Calculated properties

Crystal, System, Method, Remark, Result
the gas-phase dissociative ionization e⁻ + NbCl4(OiPr) → NbCl4⁺ + OiPr + 2 e⁻, -, PBE0-D3(BJ)//ωB97X-D3(BJ), not checked against measurements, 0 K thermochemical limit for the reaction 11.05 eV
gaseous Si(NEt2)(OMe)3, name: (diethylamino)trimethoxysilane, binary-encounter-Bethe (BEB) theory on G0W0 levels//ωB97X-D3(BJ), this method missed its lab check, peak total electron-impact ionisation cross-section 31.3 Å²